{"formula": "Ru(tmm)(CO)3 adsorbed on Ru(10-15) precovered with 8.9 O per nm²", "case": "1.69 nm² cell, tmm: trimethylenemethane", "xc": "rev-vdW-DF2", "remark": "the layer rearranges into a higher form than its reference, and a lower one may exist; an adsorbed state may be short-lived; the layer has a lower arrangement that the search missed; the search may have missed a lower arrangement of the layer", "net Bader charge on the adsorbate [e]": -0.54, "work function change on adsorption [eV]": 0.04, "highest harmonic wavenumber of the adsorbate [cm-1]": 3118}
{"formula": "Si2H6 adsorbed on Mo(321) precovered with 1.8 acac per nm²", "case": "1.67 nm² cell, acac: acetylacetonate", "xc": "rev-vdW-DF2", "remark": "an adsorbed state may be short-lived; only a state on top of the layer, and a chemisorbed one may have been missed; it may split as it lands; the layer has a lower arrangement that the search missed", "net Bader charge on the adsorbate [e]": 0.01, "work function change on adsorption [eV]": 0.12, "highest harmonic wavenumber of the adsorbate [cm-1]": 2179}
{"formula": "SiHCl₃ on Si-terminated tetragonal WSi₂(112) with 9.6 CO nm⁻² preadsorbed", "case": "supercell area of 1.24 nm²", "xc": "rev-vdW-DF2", "remark": "the surface itself rearranges; the layer rearranges into a lower form than its reference; the layer has a lower arrangement that the search missed; the search may have missed a lower arrangement of the layer; may include a further rebuilding of the surface; the layer is metastable", "net Bader charge on the adsorbate [e]": 0.06, "work function change on adsorption [eV]": -0.48, "highest harmonic wavenumber of the adsorbate [cm-1]": 2241}
{"formula": "CH₃ adsorbed on Rh(111) with an O precoverage of 11.9 nm⁻²", "case": "supercell area of 1.01 nm²", "xc": "rev-vdW-DF2", "net Bader charge on the adsorbate [e]": 0.01, "work function change on adsorption [eV]": -0.31, "highest harmonic wavenumber of the adsorbate [cm-1]": 3061}
{"formula": "HCOOH adsorbed on Ir(211) already carrying 9.1 CO adsorbates per square nanometre", "case": "supercell area of 1.09 nm²", "xc": "rev-vdW-DF2", "net Bader charge on the adsorbate [e]": 0.10, "work function change on adsorption [eV]": -0.33, "highest harmonic wavenumber of the adsorbate [cm-1]": 3313}
{"formula": "MoO₂Br₂/Si-terminated Mo₃Si(110) with an Br precoverage of 7.4 nm⁻²", "case": "supercell area of 1.35 nm²", "xc": "rev-vdW-DF2", "net Bader charge on the adsorbate [e]": -0.01, "work function change on adsorption [eV]": 0.14, "highest harmonic wavenumber of the adsorbate [cm-1]": 990}
{"formula": "Si-terminated HfSi(210) (lattice constants b < c < a) with adsorbed CCHCC", "xc": "rev-vdW-DF2", "net Bader charge on the adsorbate [e]": -2.98, "work function change on adsorption (one adsorbate per 1.07 nm²) [eV]": 0.23, "highest harmonic wavenumber of the adsorbate [cm-1]": 2975}
{"formula": "ZrCl₄ on AlN(101̄0) where each outermost Al holds one OH and each outermost N holds one H", "case": "non-dissociative adsorption, θ = 1.08 nm⁻²", "xc": "r²SCAN+rVV10", "remark": "the surface is metastable, as it has a lower form", "net Bader charge on the adsorbate [e]": -0.12, "vacuum level shift on adsorption [eV]": 1.50}
{"formula": "AlCl₃ adsorbed on the PF₃-precovered (3.2 nm⁻²), Al/Ni-terminated NiAl(110) surface", "case": "0.94 nm² cell", "xc": "rev-vdW-DF2", "net Bader charge on the adsorbate [e]": -0.23, "work function change on adsorption [eV]": 0.32, "highest harmonic wavenumber of the adsorbate [cm-1]": 506}
{"formula": "adsorbed SiCl₄ on iPr-amd-precovered (1.3 nm⁻²) Co/Si-terminated CoSi(100)", "case": "1.56 nm² cell, iPr-amd: N,N'-diisopropylacetamidinate", "xc": "rev-vdW-DF2", "net Bader charge on the adsorbate [e]": -0.07, "work function change on adsorption [eV]": -0.03, "highest harmonic wavenumber of the adsorbate [cm-1]": 587}
{"formula": "Hf(MeCp)2(NH3) adsorbed on Hf/N-terminated HfN(100)", "xc": "rev-vdW-DF2", "remark": "some starts fell apart, so it may be short-lived", "net Bader charge on the adsorbate [e]": -0.81, "work function change on adsorption (one adsorbate per 1.54 nm²) [eV]": -0.35, "highest harmonic wavenumber of the adsorbate [cm-1]": 3391}